DFT results

Crystal  Space group  Case  Functional  Remark  Result
single palladium adatom at an A-type step, with its square microfacet, on Pt(111)  -  -  transition-state theory on r2SCAN+rVV10 with PBEsol's prefactor  this method missed its lab check on barriers; the slab's magnetism may be an artefact  Γ_hop per path on the terrace at 25 °C 2.9e+08 s⁻¹; Γ_hop per path on the terrace at 100 °C 1.7e+09 s⁻¹; Γ_hop per path on the terrace at 250 °C 1.3e+10 s⁻¹; Γ_hop per path on the terrace at 400 °C 4.1e+10 s⁻¹
a-InZnO (In:Zn = 1:2)  -  O atom (neighbours Zn at 1.92 Å (which has 4 O), Zn at 1.98 Å (5 O), In at 2.07 Å (6 O)), defect-free, quenched sample 3, 1 eV broadening, energy scale calibrated to ZnO's measured peak  LAK with a full core hole on r2SCAN geometries  not checked against measurements; a learned potential made the glass  peak absorption cross section at the oxygen K edge (1st peak out of 3) 1.22 Mb; σ_peak (O K-edge, 2nd of 3 peaks) 0.56 Mb; maximum cross-section of the 3rd of 3 peaks in the O K-edge absorption spectrum 0.48 Mb
one additional S atom incorporated in an amorphous Ta2N matrix  -  in one cell, at the highest saddle of the easiest endless path, with nearby atoms Ta 2.25, Ta 2.34, Ta 2.38, Ta 2.44, Ta 2.53, Ta 2.78 Å away  r2SCAN  a learned potential made the glass  partial charge on sulfur from Bader analysis -1.35 e; approximate partial molar volume of sulfur (per atom) 14.7 Å3; largest shift in a host atom's position (one tantalum atom) 0.88 Å
B-Ta2O5  -  boron at the oxygen position (BO), on the 8f site with 2 Ta neighbours at a mean 1.92 Å, with the pure elements as reservoirs  HSE06  not checked against measurements  defect formation energy of the +3 charge state for E_F at the valence band edge -4.80 eV
reaction Ir(MeCp)(chd)* → Ir(chd)* + (MeCp)* on Ir(211) precovered with 7.7 CO per nm²  -  1.82 nm² cell, chd: 1,3-cyclohexadiene  r2SCAN+rVV10//rev-vdW-DF2  the same calculation in rev-vdW-DF2 missed its lab check on clean surfaces' barriers; an adsorbate's ring lies on the surface, and has nearly left its metal  activation barrier relative to the adsorbed reactant 0.14 eV
reaction Ni(iPr-dad)2* → Ni(CH3CH(CH3)NCHCHNC(CH3)CH3)(iPr-dad)* + H* on Al/Ni-terminated NiAl(110) precovered with 8.5 H per nm²  -  1.64 nm² cell, iPr-dad: 1,4-diisopropyl-1,4-diazabutadiene  harmonic transition-state theory on RPBE//rev-vdW-DF2  may be too fast, as any rise to the separated fragments isn't counted; the reactant is unbound in this method, so this means little  log10(k_f/s⁻¹) at 200 °C -3.4; log10(k_f/s⁻¹) at 300 °C -0.7; log10(k_f/s⁻¹) at 400 °C 1.2
wurtzite AlN  P63mc  C on Al's site, net spin 1 μB at charge -2 and 0 μB at charge -3, in a metastable form at charge -3  HISS  it has rearranged away from the named sites; one charge is never the lowest (negative U); one vibration describes it poorly; such values missed their lab check  Huang–Rhys factor S for relaxation in charge state -2 from the geometry of charge state -3 18; ħω_eff, charge state q = -2, along the -2/-3 configuration coordinate 74 meV; Huang–Rhys factor S for relaxation in charge state -3 from the geometry of charge state -2 41; ħω_eff, charge state q = -3, along the -2/-3 configuration coordinate 50 meV; emission FWHM at 0 K for hole capture in charge state -3 0.44 eV
a-InGaZnO (In:Ga:Zn = 1:1:2)  -  O atom (neighbours Ga at 1.86 Å (which has 4 O), Zn at 2.07 Å (4 O), Zn at 2.19 Å (4 O), In at 2.20 Å (5 O); 2.89 Å from the defect) at an O vacancy (charge 0; the missing O was bonded to 1 In, 1 Ga and 2 Zn; nearest metals Zn at 1.8 Å, In at 1.9 Å, Zn at 1.9 Å, Ga at 2.5 Å and Zn at 3.4 Å)  LAK on r2SCAN geometries  such values missed their lab check; a learned potential made the glass  ¹⁷O C_Q -2.64 MHz; quadrupole asymmetry parameter η 0.47
TiBr4 adsorbed on Al-terminated γ-TiAl(110) precovered with 8.8 H per nm²  -  1.37 nm² cell  optB88-vdW//rev-vdW-DF2  the same calculation in rev-vdW-DF2 missed its lab check on clean surfaces  adsorption energy E_ads (negative = bound) -2.57 eV; change in adsorbate binding energy from the clean surface (positive = weakened, negative = strengthened) -0.16 eV
a-InGaZnO (In:Ga:Zn = 1:3:6)  -  O atom (bonded to 4 Zn; to 5 Zn without the defect; 3.06 Å from the defect) at an O vacancy holding one H (charge +1; as H on metal; the missing O was bonded to 1 Ga and 3 Zn; nearest metals Zn at 1.7 Å, Zn at 2.1 Å, Ga at 2.7 Å, Zn at 2.7 Å and Ga at 3.5 Å)  LAK on r2SCAN geometries  such values missed their lab check; a learned potential made the glass; the sign means little, as η is near 1  ¹⁷O C_Q -2.51 MHz
HI(ads) → H(ads) + I(ads) on Mo3Si(110) (Si termination) with 6.7 I nm⁻² preadsorbed  -  1.35 nm² cell  rev-vdW-DF2  this method missed its lab check on clean surfaces' barriers; any barrier to entering the layer is left out  apparent activation barrier, referenced to the gas-phase reactant 0.16 eV
rutile TiO2 with 2 In for Ti and 1 Mo for Ti in 16 formula units  -  lowest arrangement found, stress-free, space group P1, the ideal rutile cell's axes a ≤ b, single domain at 0 K and fixed strain  LDA  the same calculation in r2SCAN+rVV10 missed its lab check; the rutile cell can't hold a distortion that may lower it; undoped rutile TiO2 comes out much too soft  effective dielectric constant along the c axis over a ±1 MV/cm field range 189; field-induced polarization at 1 MV/cm along c (stiffer field polarity) 15.90 μC/cm²; stored energy density at 1 MV/cm along c (stiffer field polarity) 7.79 J/cm³; induced polarization at 1 MV/cm in the softer direction along the c axis 17.37 μC/cm²; c-axis energy storage density (ESD) at 1 MV/cm for the softer polarity 8.66 J/cm³
a-InGaZnO (In:Ga:Zn = 3:2:1)  -  O atom (neighbours Ga at 1.83 Å (which has 4 O), In at 2.06 Å (5 O), In at 2.25 Å (6 O); H at 2.07 Å; 2.07 Å from the defect) at an O vacancy holding one H (charge -1; as H on metal; the missing O was bonded to 2 In and 2 Ga; nearest metals Ga at 1.6 Å, Ga at 1.7 Å, In at 2.5 Å, In at 2.9 Å and In at 3.5 Å)  LAK on r2SCAN geometries  such values missed their lab check; a learned potential made the glass; metals trap two of the electrons, and in HSE06 such forms are almost never as stable as charge +1; includes a lasting rearrangement of the glass  ¹⁷O C_Q 6.58 MHz; quadrupole asymmetry parameter η 0.23
otherwise H-covered 3C-SiC(001)-2×1  -  reaction H2(g) + Cl* → H* + HCl(g) (exchange with a surface group; the two bonds swap partners) at a surface Si atom, a neighbouring Si bears H, 1.52 nm² cell  RPBE//r2SCAN+rVV10  not checked against measurements  surface reaction barrier from the adsorbed reactant, E_act 2.17 eV; E_TS − E(separated reactants) 2.18 eV; reverse barrier from the adsorbed products 1.59 eV
Ta2N  P-3m1  free-standing 0.44 nm thick (10-10) film, 5 atomic layers, both faces Ta-terminated and cut 0.89 Å above the next Ta layer, 300 K, current along [1-210]  r2SCAN  not checked against measurements  ballistic conductance per unit width for a Fermi level shift of -0.2 eV 8.36 G₀/nm; ballistic conductance per unit width for a Fermi level shift of -0.1 eV 7.64 G₀/nm; ballistic conductance per unit width for a Fermi level shift of +0.1 eV 6.08 G₀/nm; ballistic conductance per unit width for a Fermi level shift of +0.2 eV 5.07 G₀/nm
the aqueous cleavage of the Sn-O bond of Sn(OH)F2-OSn(OH)3 (a cluster model of SnO2) by F⁻  -  3 further explicit waters, etchant at 1 mol/L, a path on which the metal first binds the new group  r2SCAN-D4/SMD//B3LYP-D4  this method missed its lab check; the change with temperature is unreliable; the metal has fewer neighbors than in many solids, so may react far more easily than its film; the metal may hold too few waters; ωB97M-V's barriers on metals are below measured ones; forms with a further bridge, which can be much lower, were left out  log10 k (Eyring, per bond, k in s⁻¹, 80 °C, 1 M etchant) 2.3